Simulation summary

## Hg4Te3Se (P-43m, No. 215)
DFT (PBEsol) results
volume: 33.2 Å^3/atom

## NbWC2(110) slab (P4/mmm, No. 123), 6.6 Å thick layer
DFT (PBEsol) results
mean distance to the closest neighbouring atom: 2.122 Å
extent of the slab's atomic coordinates along the surface normal: 4.565 Å
minimum interatomic distance: 2.022 Å

## InGa4As4P (I-4, No. 82)
GFN1-xTB (tight binding) results
volume: 23.9 Å^3/atom

## ZrTi3VN5(110) slab (I4mm, No. 107), 4.3 Å thick layer
MACE-MPA-0 (machine-learned potential) results
surface formation energy: 1.33 J m⁻²

## A15 Mo3Ge (Pm-3n), neutral Ge vacancy, 32-atom cell, Mo-rich
DFT-LDA results
E_form: 2.25 eV

## TiHfCN (R-3m, No. 166), N_C^× defect, 32-atom supercell, referenced to the pure elements
DFT (PBEsol) results
E_form: -2.05 eV

## Hf2Mo2C3 (R3m), Nb substituting for Mo (3-fold site), 1 in 8
r2SCAN meta-GGA results
density of states N(E) averaged over approximately EF ± 0.4 eV: 0.415 states/eV per atom

## Pt3Ni5Si8 (Pm, No. 6), Pd_Ni defect (site 2 of 5), 20% Pd doping
r2SCAN meta-GGA results
density of states N(E) averaged over approximately EF ± 0.4 eV: 0.278 states/eV per atom

## α-GeTe(11-20) slab (R3m, No. 160), 10.4 Å thick layer
DFT (PBEsol) results
mean distance to the closest neighbouring atom: 2.720 Å
extent of the slab's atomic coordinates along the surface normal: 8.231 Å
minimum interatomic distance: 2.632 Å

## Pb2FeNbO6 (Pmm2, No. 25)
DFT (PBEsol) results
remark: not the ground state; doubtful: the moment doesn't fit the electron count, so bands are partly filled on this k-mesh
calculated E_gap (HOMO-LUMO): 0.000 eV

## HfTiGeSi3(100) slab (C2, No. 5), 4.3 Å thick layer
DFT (PBEsol) results
workfunction: 4.16 eV

## SiGe (Imm2)
DFT (PBEsol) results
unit cell dimension a: 3.929 Å
b: 3.934 Å
c: 16.64 Å
volumetric mass density: 3.900 g cm⁻³
mean distance to the closest neighbouring atom: 2.392 Å
d_min (non-H atoms only): 2.369 Å

## MgCdAsCl(11-20) slab (P3m1, No. 156), 8.8 Å thick layer
r2SCAN+D3(BJ) results
remark: doubtful: the cells may differ in a second way, such as a distortion that only some of them made, so their differences needn't come from the stated change
calculated electronic band gap: 0.75 eV

## L11 NiCu(10-10) slab, 3.6 Å thick layer
DFT (PBEsol) results
surface formation energy: 2.29 J m⁻²

## Cd4ZnS3Se2 (Imm2, No. 44)
Stillinger-Weber (force field) results
B0: 62 GPa

## ZnSiO3 (R32), neutral Si vacancy, 40-atom cell, from the pure elements
DFT (PBEsol) results
E_form: 11.29 eV